First-principles data

r2SCAN meta-GGA gives SrCaCu$_{4}$Al$_{2}$ [P$\bar{6}$m2] a V$_{zz}$(Sr) of -8.44 ×10²¹ V/m², an EFG asymmetry (Sr) of 0.00, a Sr quadrupolar coupling constant C$_{Q}$ (absolute value) of 62.3 MHz, a frequency of the uppermost Sr NQR line of 10.4 MHz, a V$_{zz}$(Ca) of -3.25 ×10²¹ V/m² and an EFG asymmetry (Ca) of 0.00.

r2SCAN meta-GGA gives Y3Ga5ZrO14 [P321] a V$_{zz}$(Y) of 6.90 ×10²¹ V/m², an EFG asymmetry (Y) of 0.86, a V$_{zz}$(Zr) of -7.29 ×10²¹ V/m², an EFG asymmetry (Zr) of 0.00, a Zr quadrupolar coupling constant C$_{Q}$ (absolute value) of 31.0 MHz and a frequency of the uppermost Zr NQR line of 9.31 MHz.